Relaxed structures from a DFT study of these cases:
- C on Ga's site with added H near the interface of Si3N4 on the polar faces of GaN
- C on Ga's site near the interface of Si3N4 on the polar faces of GaN

They can include metastable forms and reference structures, such as a clean host or a free molecule. Learned potentials proposed many of the starting structures, and made any amorphous part.

A periodic cell (CGa74H22N146Si50, charge +3, net moment 1 μB), relaxed in r2SCAN:
293
Lattice="11.4786 0 0 -0.4415 11.4701 0 -0.2932 -0.2245 23.9293" pbc="T T T"
H 7.184 10.3 0.02
N 10.156 1.236 0.436
N 0.029 6.628 0.541
N 9.181 4.404 0.688
N 6.987 1.97 0.803
N 3.837 2.717 0.839
N 0.757 3.567 0.837
N 6.127 4.982 0.766
N 2.169 8.857 0.813
N 10.532 9.636 0.764
N 4.299 11.095 0.783
N 1.684 0.445 0.865
N 3.05 5.776 0.915
N 8.289 7.351 0.921
N 5.257 8.08 0.888
N 7.4 10.404 1.002
Ga 8.733 2.501 1.239
Ga 0.386 1.688 1.349
Ga 10.12 7.834 1.311
Ga 0.839 10.179 1.345
Ga 9.214 10.977 1.272
Ga 6.522 0.279 1.444
Ga 5.688 3.176 1.406
Ga 10.944 4.873 1.414
Ga 4.769 6.267 1.409
Ga 1.765 7.043 1.356
Ga 3.384 0.907 1.451
Ga 2.572 4.063 1.466
Ga 7.842 5.556 1.456
Ga 6.991 8.616 1.549
Ga 3.916 9.343 1.483
N 0.352 1.746 3.335
N 8.791 2.507 3.269
N 10.963 4.833 3.34
N 1.69 7.091 3.345
N 10.095 7.837 3.284
N 0.818 10.126 3.331
N 9.206 10.945 3.266
N 6.527 0.199 3.403
N 3.472 0.95 3.407
N 5.649 3.262 3.372
N 2.567 4.002 3.409
N 7.87 5.548 3.382
N 4.811 6.318 3.381
N 3.905 9.367 3.408
N 6.994 8.613 3.462
Ga 10.52 9.647 3.868
Ga 1.679 0.456 3.951
Ga 10.085 1.24 3.96
Ga 7.009 1.999 3.95
Ga 3.901 2.735 4.026
Ga 0.798 3.515 3.989
Ga 9.206 4.266 3.976
Ga 6.098 5.028 4.016
Ga 3.023 5.805 3.97
Ga -0.057 6.602 3.986
Ga 8.34 7.332 3.989
Ga 5.219 8.085 4.048
Ga 2.121 8.864 3.989
Ga 7.447 10.429 3.976
Ga 4.343 11.159 4.051
N 10.52 9.645 5.83
N 7.009 1.985 5.93
N 9.214 4.27 5.936
N 3.017 5.809 5.939
N 1.679 0.454 5.958
N 10.096 1.215 5.953
N 3.897 2.738 5.983
N 0.804 3.521 5.952
N 6.114 5.036 5.965
N -0.072 6.596 5.958
N 8.337 7.35 5.957
N 5.211 8.102 5.99
N 2.115 8.881 5.962
N 7.46 10.411 5.955
N 4.347 11.159 6.004
Ga 10.098 7.897 6.473
Ga 0.776 10.146 6.481
Ga 9.229 10.896 6.483
Ga 6.566 0.211 6.594
Ga 3.446 0.959 6.614
Ga 0.38 1.747 6.601
Ga 8.761 2.486 6.577
Ga 5.673 3.241 6.586
Ga 2.577 4.027 6.59
Ga 10.973 4.798 6.58
Ga 7.885 5.549 6.554
Ga 4.78 6.3 6.592
Ga 1.717 7.084 6.574
Ga 6.984 8.626 6.557
Ga 3.88 9.379 6.607
N 8.801 2.436 8.536
N 5.678 3.226 8.541
N 2.58 4.023 8.55
N 10.984 4.872 8.535
N 7.924 5.607 8.497
N 4.787 6.292 8.54
N 1.721 7.096 8.519
N 10.189 8.28 8.537
N 6.967 8.632 8.505
N 6.614 0.16 8.563
N 3.401 0.915 8.574
N 0.393 1.757 8.575
N 3.806 9.369 8.552
N 0.403 10.038 8.602
N 9.509 10.625 8.581
C 10.529 9.649 8.653
Ga 9.22 4.293 9.12
Ga 6.138 5.027 9.15
Ga -0.033 6.683 9.132
Ga 8.325 7.423 9.112
Ga 5.189 8.089 9.14
Ga 10.155 1.175 9.199
Ga 7.011 1.967 9.189
Ga 3.888 2.738 9.209
Ga 0.835 3.557 9.236
Ga 3.021 5.797 9.202
Ga 2.05 8.844 9.241
Ga 7.496 10.338 9.211
Ga 4.327 11.131 9.178
Ga 1.628 0.439 9.281
N 9.206 4.348 11.035
N -0.071 6.687 11.037
N 8.379 7.412 11.011
N 10.072 1.232 11.116
N 7.002 1.969 11.148
N 6.149 5.001 11.095
N 2.998 5.823 11.146
N 5.251 8.062 11.069
N 4.293 11.1 11.106
N 1.71 0.426 11.227
N 3.9 2.769 11.158
N 0.829 3.547 11.222
N 2.119 8.871 11.179
N 7.472 10.408 11.16
Ga 10.962 4.888 11.64
Ga 6.485 0.169 11.717
Ga 8.78 2.574 11.685
Ga 7.881 5.631 11.702
Ga 4.801 6.261 11.706
Ga 7.006 8.598 11.714
Ga 3.494 0.976 11.842
Ga 0.36 1.726 11.843
Ga 5.674 3.227 11.767
Ga 1.674 7.076 11.83
Ga 10.092 7.897 11.766
Ga 3.937 9.293 11.751
Ga 2.609 4.062 11.922
Ga 9.096 11.081 11.991
N 10.558 9.811 12.095
Ga 1.01 10.168 12.122
H 10.473 9.569 13.095
H 3.654 1.086 13.416
H 0.236 1.519 13.374
N 8.96 2.934 13.536
N 6.119 0.027 13.551
N 10.811 5.175 13.569
N 8.069 5.743 13.615
N 5.01 6.1 13.598
N 6.994 8.258 13.586
N 1.403 7.135 13.745
N 9.984 7.729 13.663
N 4.07 8.676 13.736
N 2.961 4.266 13.807
N 5.582 3.134 13.864
N 9.022 0.017 13.968
H -0.009 4.491 13.977
N 1.636 9.829 14.003
H 6.556 3.39 14.075
Si 9.158 4.555 14.068
H 4.268 9.612 14.125
Si 8.386 7.373 14.173
Si 5.498 7.607 14.197
Si -0.206 6.793 14.292
Si 4.574 4.647 14.365
H 0.464 2.649 14.474
Si 2.407 8.329 14.504
H 9.325 10.995 14.521
Si 5.632 1.348 14.601
Si 6.96 11.189 14.643
Si 8.839 1.732 14.734
N 0.556 3.402 15.159
N 7.264 1.39 15.311
Si 2.171 3.917 15.285
Si 0.926 10.602 15.281
N 1.53 0.811 15.51
N 9.211 4.318 15.735
N 10.688 10.636 15.669
N 4.666 0.474 15.9
N 10.108 1.836 15.916
N 3.365 2.757 15.865
N 5.697 7.647 15.904
N 8.463 7.832 15.868
N 6.592 10.169 15.93
N -0.38 6.766 16.031
N 4.726 4.835 16.092
Si 10.62 3.459 16.186
N 2.814 8.029 16.182
Si -0.095 0.8 16.287
Si 3.031 1.18 16.279
H 9.012 5.096 16.351
N 1.961 5.259 16.407
Si 7.042 8.582 16.451
Si 9.807 7.567 16.907
Si 4.387 7.926 16.911
N 1.295 10.023 16.911
Si 5.275 10.865 16.926
Si 4.564 3.348 16.995
H 6.447 2.068 17.085
Si 3.459 5.4 17.208
Si 0.507 5.741 17.171
Si -0.362 10.186 17.299
N 4.252 9.578 17.529
N 11.078 4.204 17.626
Si 2.519 9.163 17.616
N 5.708 2.36 17.731
H 6.816 6.034 17.849
N 2.603 1.35 17.926
N 10.302 8.905 17.939
N -0.142 0.305 18.003
N 9.405 6.426 18.107
N 4.079 6.696 18.111
N 6.855 0.115 18.177
N 3.506 3.999 18.199
N 7.088 8.763 18.159
H 2.04 0.612 18.324
N 0.612 6.74 18.601
H 8.748 2.131 18.653
Si 7.933 5.977 18.805
Si 2.677 2.723 18.941
Si 7.374 10.357 18.886
N 9.648 2.196 19.124
Si 10.069 3.873 19.067
Si 5.917 1.266 19.163
N 2.117 8.842 19.344
Si 10.367 0.677 19.42
N 8.366 4.416 19.351
Si 10.579 6.499 19.386
N 8.983 10.665 19.504
Si 10.111 9.297 19.639
Si 6.509 8.126 19.724
Si 4.289 6.274 19.835
Si 1.617 7.262 19.943
N 4.982 -0.077 19.96
N 1.308 3.021 19.971
N 3.824 2.293 20.118
N 10.943 4.967 20.09
N 5.439 4.896 20.168
N 2.576 5.855 20.281
N 7.515 6.865 20.256
N 9.898 7.767 20.327
N 4.905 7.917 20.283
N 6.647 9.751 20.326
N 6.405 2.462 20.381
Si 7.126 4.02 20.445
N 2.145 0.312 20.504
Si 1.144 4.646 20.622
N -0.026 9.876 20.602
Si 1.724 10.057 20.587
Si 3.779 0.734 20.796
Si 4.901 3.362 20.762
Si 4.787 9.729 20.812
N 10.992 0.927 21.136
Si 1.132 1.588 21.056
H -0.392 10.681 21.129
Si 8.694 7.369 21.493
H 0.17 8.239 21.527
N 0.688 7.36 21.553
N 3.138 9.868 21.686
Si 7.265 10.096 21.924
N 8.364 0.286 22.143
N 7.363 4.298 22.181
N 0.788 4.827 22.333
N 8.211 8.746 22.338
N 4.513 3.638 22.417
N 9.548 6.021 22.369
N 5.534 10.142 22.415
H 7.558 0.833 22.471
N 4.077 0.936 22.474
Si 9.803 1.26 22.487
N 1.672 2.289 22.544
N 10.123 3.034 22.517
H 5.494 6.122 22.567
Si -0.165 6.228 22.648
Si 8.968 4.391 22.838
Si 5.787 4.722 22.942
Si 3.427 2.402 23.044
Si 0.38 3.347 23.041
Si 4.053 10.825 22.96
H 1.947 8.625 23.72
H 10.159 9.39 23.671
H 7.926 7.279 23.839
H 5.006 7.913 23.797

A periodic cell (CGa74H22N146Si50, charge +3, net moment 1 μB), relaxed in r2SCAN:
293
Lattice="11.4786 0 0 -0.4415 11.4701 0 -0.2932 -0.2245 23.9293" pbc="T T T"
H 7.024 10.287 0.006
N 10.146 1.254 0.418
N 0.034 6.602 0.528
N 9.174 4.404 0.695
N 1.676 0.45 0.834
N 6.975 1.964 0.826
N 3.825 2.709 0.849
N 0.752 3.555 0.838
N 6.108 4.971 0.774
N 2.165 8.836 0.791
N 10.496 9.621 0.799
N 4.281 11.088 0.792
N 3.04 5.764 0.891
N 8.234 7.327 0.885
N 5.232 8.069 0.898
N 7.339 10.39 0.968
Ga 9.123 11.023 1.149
Ga 8.718 2.512 1.236
Ga 10.077 7.736 1.185
Ga 0.873 10.184 1.249
Ga 0.38 1.681 1.342
Ga 5.668 3.171 1.409
Ga 10.941 4.851 1.416
Ga 4.738 6.249 1.412
Ga 1.769 7.018 1.351
Ga 6.488 0.28 1.458
Ga 3.367 0.905 1.451
Ga 2.568 4.069 1.466
Ga 7.814 5.533 1.46
Ga 6.963 8.604 1.542
Ga 3.9 9.337 1.489
N 10.056 7.775 3.209
N 9.144 10.966 3.195
N 0.339 1.73 3.338
N 8.78 2.499 3.275
N 10.954 4.82 3.346
Ga 10.441 9.614 3.261
N 0.777 10.109 3.313
N 6.506 0.192 3.418
N 3.443 0.932 3.418
N 5.633 3.25 3.383
N 2.554 3.99 3.418
N 7.856 5.534 3.389
N 4.801 6.31 3.393
N 1.674 7.088 3.353
N 3.874 9.36 3.42
N 6.979 8.606 3.458
Ga 1.653 0.44 3.967
Ga 10.075 1.236 3.956
Ga 6.996 1.994 3.958
Ga 3.883 2.723 4.034
Ga 0.792 3.502 3.997
Ga 9.197 4.256 3.982
Ga 6.08 5.017 4.024
Ga 3.013 5.795 3.971
Ga -0.063 6.589 3.979
Ga 8.311 7.317 3.988
Ga 2.09 8.853 4.007
Ga 7.418 10.419 3.979
Ga 5.197 8.075 4.053
Ga 4.32 11.151 4.065
H 10.887 9.788 5.091
N 7.009 1.977 5.94
N 9.213 4.264 5.943
N 3.014 5.802 5.946
N 1.678 0.439 5.982
N 10.097 1.207 5.953
N 3.896 2.732 5.993
N 0.802 3.506 5.962
N 6.113 5.028 5.973
N -0.071 6.588 5.955
N 8.344 7.35 5.956
N 5.214 8.096 5.996
N 2.112 8.882 5.984
N 10.569 9.657 6.042
N 7.469 10.404 5.958
N 4.345 11.152 6.018
Ga 10.099 7.851 6.512
Ga 9.205 10.925 6.542
Ga 6.563 0.206 6.609
Ga 3.45 0.961 6.635
Ga 0.38 1.738 6.627
Ga 8.759 2.482 6.591
Ga 5.672 3.234 6.599
Ga 2.576 4.019 6.603
Ga 10.973 4.783 6.588
Ga 7.881 5.539 6.563
Ga 4.778 6.291 6.601
Ga 1.72 7.076 6.588
Ga 6.984 8.621 6.57
Ga 3.891 9.369 6.624
Ga 0.869 10.164 6.663
N 8.806 2.424 8.548
N 10.988 4.861 8.54
N 7.927 5.597 8.501
N 4.792 6.285 8.547
N 1.726 7.09 8.53
N 6.968 8.629 8.512
N 6.615 0.152 8.574
N 3.396 0.904 8.595
N 0.392 1.743 8.599
N 5.679 3.217 8.552
N 2.58 4.013 8.561
N 10.192 8.272 8.55
N 3.805 9.361 8.566
N 9.51 10.617 8.6
C 10.527 9.638 8.681
N 0.41 10.03 8.665
Ga 9.224 4.285 9.137
Ga 8.314 7.41 9.127
Ga 10.156 1.169 9.243
Ga 7.013 1.96 9.209
Ga 3.89 2.729 9.232
Ga 6.14 5.017 9.166
Ga 3.027 5.786 9.216
Ga -0.02 6.662 9.153
Ga 5.189 8.08 9.156
Ga 7.49 10.332 9.243
Ga 4.327 11.123 9.203
Ga 1.632 0.441 9.343
Ga 0.838 3.547 9.259
Ga 2.065 8.823 9.292
N 9.213 4.339 11.049
N -0.059 6.669 11.048
N 8.374 7.402 11.016
N 6.157 4.993 11.108
N 5.251 8.057 11.079
N 4.296 11.095 11.126
N 10.07 1.208 11.154
N 7.006 1.965 11.162
N 3.901 2.755 11.174
N 0.831 3.534 11.241
N 3.008 5.813 11.152
N 2.127 8.861 11.214
N 7.473 10.403 11.182
N 1.703 0.405 11.275
Ga 6.489 0.167 11.742
Ga 8.783 2.565 11.711
Ga 10.969 4.881 11.663
Ga 7.888 5.628 11.715
Ga 4.808 6.255 11.723
Ga 10.102 7.907 11.735
Ga 7.005 8.594 11.722
Ga 5.675 3.219 11.791
Ga 1.688 7.061 11.848
Ga 3.942 9.29 11.781
Ga 3.492 0.964 11.878
Ga 0.357 1.716 11.88
Ga 2.615 4.055 11.947
N 10.561 9.776 11.885
Ga 9.109 11.037 12.048
Ga 0.977 10.128 12.179
H 3.656 1.086 13.444
H 0.225 1.511 13.408
N 6.123 0.035 13.57
N 8.966 2.956 13.554
N 10.822 5.208 13.585
N 8.114 5.79 13.623
N 5.037 6.104 13.607
N 10.005 7.787 13.625
N 6.995 8.283 13.593
N 2.963 4.29 13.807
N 1.419 7.15 13.753
N 4.082 8.684 13.753
N 5.589 3.139 13.868
N 9.035 0.014 13.99
H 0.01 4.535 14.011
N 1.641 9.835 14.024
H 6.562 3.393 14.086
Si 9.176 4.579 14.089
H 4.285 9.618 14.146
Si 8.398 7.429 14.173
Si 5.51 7.611 14.213
Si -0.185 6.832 14.294
Si 4.57 4.655 14.373
H 0.467 2.659 14.476
Si 2.419 8.338 14.523
H 9.338 10.989 14.546
Si 5.629 1.356 14.625
Si 6.966 11.198 14.661
Si 8.848 1.745 14.751
N 0.565 3.416 15.155
N 7.273 1.4 15.32
Si 2.191 3.912 15.282
Si 0.923 10.609 15.298
N 1.533 0.818 15.521
N 10.69 10.646 15.69
N 9.223 4.334 15.75
N 4.673 0.468 15.918
N 10.118 1.848 15.927
N 3.391 2.745 15.851
N 5.71 7.654 15.917
N 8.483 7.872 15.863
N 6.597 10.179 15.945
N -0.374 6.793 16.027
N 4.726 4.84 16.098
Si 10.635 3.47 16.191
N 2.824 8.038 16.194
Si -0.088 0.808 16.303
Si 3.037 1.186 16.292
H 9.037 5.109 16.374
N 1.968 5.263 16.405
Si 7.051 8.595 16.464
Si 9.816 7.589 16.915
Si 4.396 7.928 16.926
N 1.304 10.031 16.926
Si 5.28 10.869 16.946
Si 4.557 3.348 16.999
H 6.451 2.077 17.099
Si 3.462 5.399 17.216
Si 0.518 5.753 17.172
Si -0.354 10.198 17.319
N 4.261 9.579 17.548
N 11.088 4.216 17.629
Si 2.527 9.169 17.631
N 5.71 2.368 17.743
N 2.608 1.354 17.936
H 6.816 6.048 17.86
N -0.133 0.318 18.017
N 10.311 8.916 17.955
N 9.404 6.434 18.097
N 4.084 6.697 18.119
N 6.863 0.121 18.192
N 3.508 4.005 18.208
N 7.096 8.767 18.171
H 2.066 0.61 18.348
N 0.618 6.752 18.6
H 8.743 2.146 18.666
Si 7.935 5.993 18.813
Si 2.685 2.731 18.943
Si 7.382 10.361 18.899
N 9.647 2.208 19.127
Si 10.07 3.888 19.069
Si 5.923 1.274 19.173
Si 10.365 0.687 19.42
N 8.365 4.43 19.357
Si 10.577 6.512 19.38
N 2.123 8.848 19.357
N 8.989 10.672 19.517
Si 6.509 8.124 19.734
Si 10.121 9.297 19.661
Si 4.289 6.274 19.843
N 4.988 -0.074 19.973
N 1.31 3.024 19.969
Si 1.62 7.266 19.953
N 3.824 2.296 20.129
N 10.942 4.98 20.091
N 5.438 4.9 20.192
N 2.577 5.856 20.282
N 7.509 6.865 20.269
N 9.914 7.769 20.33
N 4.903 7.922 20.292
N 6.651 9.75 20.337
N 6.411 2.47 20.395
Si 7.119 4.038 20.448
N 2.151 0.315 20.517
Si 1.145 4.65 20.611
N -0.02 9.887 20.621
Si 1.725 10.061 20.6
Si 3.783 0.738 20.804
Si 4.903 3.363 20.769
Si 4.788 9.728 20.818
N 10.993 0.944 21.135
Si 1.139 1.596 21.052
H -0.379 10.704 21.129
Si 8.707 7.382 21.477
H 0.175 8.231 21.533
N 0.719 7.368 21.575
N 3.142 9.866 21.7
Si 7.275 10.098 21.928
N 8.365 0.295 22.145
N 7.36 4.307 22.193
N 0.795 4.822 22.325
N 8.24 8.762 22.348
H 7.55 0.849 22.434
N 4.51 3.636 22.427
N 9.551 6.034 22.38
N 5.54 10.144 22.428
N 4.079 0.937 22.487
Si 9.8 1.283 22.458
N 1.673 2.291 22.546
N 10.118 3.049 22.518
H 5.487 6.13 22.589
Si -0.151 6.222 22.621
Si 8.965 4.404 22.836
Si 5.777 4.725 22.943
Si 3.423 2.403 23.047
Si 0.383 3.35 23.035
Si 4.048 10.824 22.96
H 1.97 8.576 23.699
H 10.089 9.367 23.702
H 7.829 7.238 23.805
H 4.971 7.898 23.806

A periodic cell (CGa74H22N146Si50, charge +3, net moment 1 μB), relaxed in r2SCAN:
293
Lattice="11.4786 0 0 -0.4415 11.4701 0 -0.2932 -0.2245 23.9293" pbc="T T T"
H 7.149 10.301 0.019
N 10.147 1.238 0.436
N 0.025 6.627 0.542
N 9.175 4.405 0.687
N 6.977 1.97 0.816
N 3.83 2.716 0.842
N 0.752 3.568 0.838
N 6.12 4.982 0.768
N 2.161 8.854 0.813
N 10.524 9.633 0.757
N 4.293 11.095 0.786
N 1.676 0.442 0.87
N 3.048 5.775 0.884
N 8.282 7.35 0.919
N 5.248 8.078 0.891
N 7.386 10.402 0.999
Ga 8.725 2.506 1.219
Ga 9.202 10.973 1.246
Ga 0.384 1.688 1.332
Ga 1.773 7.029 1.34
Ga 10.116 7.828 1.296
Ga 0.832 10.177 1.331
Ga 6.51 0.278 1.44
Ga 3.374 0.907 1.438
Ga 5.675 3.179 1.399
Ga 10.938 4.878 1.4
Ga 7.832 5.554 1.448
Ga 4.747 6.261 1.401
Ga 2.573 4.08 1.451
Ga 6.982 8.612 1.539
Ga 3.907 9.341 1.476
N 0.336 1.747 3.34
N 8.774 2.51 3.262
N 10.95 4.836 3.333
N 1.682 7.088 3.348
N 10.085 7.834 3.281
N 0.808 10.117 3.332
N 9.192 10.935 3.254
N 6.516 0.197 3.409
N 3.466 0.947 3.409
N 5.636 3.259 3.377
N 2.562 3.998 3.408
N 7.86 5.544 3.382
N 4.807 6.315 3.387
N 3.897 9.365 3.41
N 6.984 8.608 3.459
Ga 1.671 0.449 3.911
Ga 10.057 1.233 3.916
Ga 6.995 1.998 3.94
Ga 10.509 9.642 3.851
Ga 3.888 2.731 4.022
Ga 0.791 3.528 3.956
Ga 9.197 4.264 3.963
Ga 6.088 5.025 4.011
Ga 3.018 5.803 3.953
Ga -0.063 6.603 3.974
Ga 8.33 7.327 3.978
Ga 5.21 8.079 4.041
Ga 2.114 8.857 3.98
Ga 7.433 10.423 3.961
Ga 4.331 11.154 4.047
N 10.509 9.64 5.827
N 10.05 1.199 5.925
N 6.995 1.98 5.934
N 0.79 3.533 5.935
N 9.206 4.263 5.935
N 3.01 5.802 5.939
N 1.655 0.455 5.951
N 3.881 2.725 5.996
N 6.104 5.024 5.968
N -0.08 6.596 5.957
N 8.326 7.342 5.956
N 5.201 8.095 5.991
N 2.108 8.879 5.965
N 7.443 10.403 5.952
N 4.332 11.154 6.012
Ga 0.318 1.753 6.439
Ga 7.873 5.54 6.547
Ga 10.086 7.89 6.457
Ga 6.973 8.618 6.549
Ga 0.767 10.14 6.46
Ga 9.21 10.878 6.464
Ga 6.554 0.206 6.589
Ga 3.427 0.944 6.608
Ga 8.743 2.483 6.569
Ga 5.66 3.232 6.587
Ga 2.569 4.025 6.581
Ga 10.959 4.804 6.569
Ga 4.774 6.292 6.584
Ga 1.712 7.079 6.565
Ga 3.874 9.37 6.605
H 1.447 1.788 8.279
N 0.45 1.819 8.534
N 8.847 2.406 8.536
N 5.675 3.203 8.549
N 10.972 4.893 8.53
N 7.919 5.586 8.493
N 4.793 6.282 8.538
N 1.724 7.078 8.515
N 10.187 8.285 8.537
N 6.967 8.628 8.501
N 6.606 0.156 8.564
N 3.336 0.885 8.597
N 2.573 4.007 8.555
N 3.81 9.36 8.556
N 0.409 10.016 8.619
N 9.522 10.63 8.579
C 10.526 9.637 8.666
Ga 9.221 4.287 9.125
Ga -0.036 6.699 9.133
Ga 8.31 7.406 9.107
Ga 5.194 8.077 9.143
Ga 10.152 1.109 9.211
Ga 7.023 1.955 9.196
Ga 3.884 2.721 9.236
Ga 6.135 5.011 9.156
Ga 3.034 5.788 9.202
Ga 7.48 10.33 9.223
Ga 4.329 11.121 9.188
Ga 0.823 3.667 9.288
Ga 2.081 8.797 9.263
Ga 1.667 0.21 9.425
N 9.215 4.34 11.037
N -0.06 6.675 11.033
N 8.373 7.399 10.999
N 10.096 1.206 11.115
N 6.155 4.989 11.099
N 3.009 5.813 11.141
N 5.251 8.057 11.068
N 4.295 11.098 11.114
N 7.016 1.964 11.15
N 3.899 2.749 11.175
N 0.828 3.548 11.243
N 2.124 8.865 11.196
N 7.478 10.406 11.165
N 1.701 0.382 11.308
Ga 6.494 0.166 11.732
Ga 8.794 2.564 11.693
Ga 10.96 4.897 11.665
Ga 7.886 5.629 11.703
Ga 4.81 6.256 11.716
Ga 10.097 7.91 11.722
Ga 7.006 8.594 11.708
Ga 5.681 3.217 11.786
Ga 1.686 7.062 11.835
Ga 3.941 9.288 11.771
Ga 3.502 0.959 11.887
Ga 0.361 1.723 11.869
Ga 2.622 4.061 11.949
N 10.561 9.77 11.874
Ga 9.119 11.031 12.031
Ga 0.965 10.096 12.209
H 3.637 1.077 13.449
H 0.224 1.517 13.394
N 8.979 2.952 13.536
N 6.125 0.039 13.56
N 10.824 5.208 13.581
N 8.117 5.788 13.612
N 5.04 6.104 13.599
N 10.002 7.775 13.612
N 6.995 8.282 13.58
N 1.419 7.151 13.741
N 4.08 8.683 13.743
N 2.963 4.294 13.803
N 5.59 3.139 13.862
N 9.04 0.015 13.972
H 0.011 4.532 14.005
N 1.642 9.827 14.032
H 6.562 3.394 14.081
Si 9.178 4.575 14.079
H 4.281 9.617 14.138
Si 8.394 7.429 14.168
Si 5.51 7.613 14.206
Si -0.182 6.83 14.292
Si 4.57 4.657 14.371
H 0.473 2.653 14.477
Si 2.422 8.331 14.523
H 9.343 10.99 14.53
Si 5.636 1.357 14.625
Si 8.855 1.744 14.739
Si 6.97 11.198 14.65
N 0.564 3.419 15.145
N 7.281 1.4 15.308
Si 2.19 3.916 15.281
Si 0.923 10.606 15.304
N 1.533 0.816 15.515
N 9.22 4.327 15.739
N 10.691 10.642 15.689
N 3.389 2.747 15.843
N 4.675 0.47 15.91
N 10.123 1.846 15.915
N 5.71 7.657 15.908
N 8.482 7.874 15.855
N 6.599 10.181 15.934
N -0.376 6.793 16.021
N 4.723 4.841 16.093
Si 10.636 3.468 16.186
N 2.825 8.034 16.189
Si -0.089 0.804 16.305
Si 3.036 1.189 16.289
H 9.027 5.098 16.366
N 1.964 5.266 16.399
Si 7.05 8.597 16.459
Si 9.814 7.588 16.913
Si 4.397 7.927 16.923
N 1.304 10.029 16.927
Si 5.282 10.87 16.941
Si 4.553 3.349 16.996
H 6.453 2.085 17.099
Si 3.458 5.402 17.214
Si 0.515 5.753 17.172
Si -0.355 10.196 17.322
N 4.261 9.579 17.538
N 11.086 4.215 17.622
Si 2.527 9.167 17.634
N 5.706 2.369 17.736
H 6.818 6.043 17.841
N 2.604 1.359 17.93
N -0.136 0.317 18.015
N 10.306 8.914 17.951
N 9.403 6.431 18.089
N 4.083 6.699 18.114
N 6.86 0.122 18.183
N 3.501 4.006 18.2
N 7.093 8.768 18.163
H 2.073 0.61 18.349
N 0.613 6.752 18.597
H 8.731 2.144 18.691
Si 7.931 5.989 18.802
Si 2.679 2.734 18.944
Si 7.379 10.363 18.896
N 9.65 2.206 19.122
Si 10.067 3.885 19.065
Si 5.917 1.274 19.169
N 8.362 4.425 19.345
Si 10.364 0.685 19.426
Si 10.572 6.511 19.38
N 2.121 8.846 19.355
N 8.986 10.671 19.51
Si 6.507 8.123 19.732
Si 10.114 9.295 19.66
Si 4.286 6.274 19.843
N 4.983 -0.073 19.963
N 1.306 3.026 19.971
Si 1.614 7.267 19.957
N 3.824 2.296 20.122
N 10.938 4.979 20.084
N 5.434 4.899 20.181
N 2.573 5.857 20.279
N 7.503 6.858 20.255
N 9.903 7.767 20.326
N 4.9 7.923 20.287
N 6.645 9.752 20.329
N 6.409 2.47 20.386
Si 7.118 4.038 20.442
N 2.147 0.317 20.511
Si 1.137 4.653 20.617
N -0.023 9.886 20.61
Si 1.722 10.063 20.597
Si 3.779 0.738 20.8
Si 4.902 3.364 20.765
Si 4.785 9.73 20.815
N 10.992 0.937 21.138
Si 1.134 1.595 21.055
H -0.383 10.702 21.123
Si 8.696 7.373 21.476
H 0.17 8.235 21.53
N 0.71 7.369 21.572
N 3.14 9.873 21.693
Si 7.267 10.093 21.926
N 8.363 0.288 22.141
N 7.36 4.306 22.183
N 0.782 4.829 22.329
N 8.213 8.746 22.337
H 7.55 0.843 22.433
N 4.512 3.639 22.422
N 9.547 6.027 22.37
N 5.535 10.145 22.421
N 4.077 0.94 22.481
Si 9.799 1.267 22.477
N 1.671 2.295 22.546
N 10.117 3.038 22.521
H 5.489 6.131 22.577
Si -0.163 6.234 22.637
Si 8.965 4.4 22.831
Si 5.781 4.729 22.938
Si 3.424 2.407 23.043
Si 0.377 3.352 23.037
Si 4.051 10.827 22.958
H 1.94 8.618 23.72
H 10.152 9.382 23.664
H 7.923 7.278 23.836
H 4.993 7.908 23.8
